Simulation summary

MoNb9 (P4/mmm) by MS2 → DOS within ~0.2 eV of E_F 1.386 states/eV per atom
V2Mn4GeSi (P4/mmm) by r2SCAN meta-GGA → bulk modulus B 253 GPa
ZrNb3Si2 (Fmm2), +2% biaxial strain parallel to (010), zero out-of-plane strain by DFT (PBEsol) → DOS within ~0.2 eV of E_F 0.691 states/eV per atom, strain energy 16.61 meV/atom, average of the two in-plane principal stresses (tension taken as positive) 7.903 GPa
TlPrS2 (R-3m), same cell size and shape as KPrS2 by HSE06 hybrid DFT → maximum local spin moment 1.894 Bohr magnetons